Calculated properties

We ran rev-vdW-DF2 on breakdown of SiI2CH2CHCH2 already adsorbed on Co/Si-terminated CoSi(100) into CH2CHCH2* and SiI2* (remark: close to its periodic image, so may depend on the cell's size) and found that its C–Si distance in the transition state, breaking bond is 2.50 Å, its absolute value of the transition-state imaginary frequency, frozen slab is 144 cm⁻¹, its Q_ads^TS (Bader, net) is -0.45 e and its ZPE correction to the forward barrier is -0.03 eV.
When the splitting of SiI2CH3* into CH3* and SiI2* on the NbSi2(10-12) surface with silicon as the outermost layer is calculated with rev-vdW-DF2, the C–Si distance in the transition state, breaking bond is 2.27 Å, the absolute value of the transition-state imaginary frequency, frozen slab is 266 cm⁻¹, the Q_ads^TS (Bader, net) is -0.58 e and the ZPE correction to the forward barrier is -0.04 eV.
We ran rev-vdW-DF2 on SiH3CH3* → CH3* + SiH3* over the Si-terminated (011) facet of PtSi (b < a < c) and found that its C–Si distance in the transition state, breaking bond is 2.43 Å, its absolute value of the transition-state imaginary frequency, frozen slab is 226 cm⁻¹, its Q_ads^TS (Bader, net) is -0.08 e and its ZPE correction to the forward barrier is -0.06 eV.
We ran rev-vdW-DF2 on the elementary step cyclo[C(CH2CH3)(SiH3)CHCHCHCH]* → C5H4Et* + SiH3* on the silicon-terminated CoSi2(111) surface and found that its C–Si distance in the transition state, breaking bond is 2.26 Å, its absolute value of the transition-state imaginary frequency, frozen slab is 242 cm⁻¹, its Q_ads^TS (Bader, net) is 0.01 e and its ZPE correction to the forward barrier is -0.04 eV.
We ran rev-vdW-DF2 on the reaction SiCH2CHCH2* → CH2CHCH2* + Si* on Ni/Si-terminated NiSi(111) and found that its C–Si distance in the transition state, breaking bond is 2.30 Å, its absolute value of the transition-state imaginary frequency, frozen slab is 44 cm⁻¹, its Q_ads^TS (Bader, net) is -0.35 e and its ZPE correction to the forward barrier is -0.05 eV.
We ran rev-vdW-DF2 on the surface reaction Si(CH3)(OC(CH3)(CHC(CH3)(O)))(ads) → SiOC(CH3)(CHC(CH3)(O))(ads) + CH3(ads) on Cu(111) and found that its C–Si distance in the transition state, breaking bond is 2.92 Å, its absolute value of the transition-state imaginary frequency, frozen slab is 90 cm⁻¹, its Q_ads^TS (Bader, net) is 0.09 e and its ZPE correction to the forward barrier is -0.04 eV.
When SiH2CH3* dissociation into CH3* and SiH2* on Ru(0001) is calculated with rev-vdW-DF2 (remark: the barrier may be far too high, as the path may not begin at the reactant's lowest pose), the C–Si distance in the transition state, breaking bond is 2.28 Å, the absolute value of the transition-state imaginary frequency, frozen slab is 195 cm⁻¹, the Q_ads^TS (Bader, net) is 0.22 e and the ZPE correction to the forward barrier is 0.00 eV.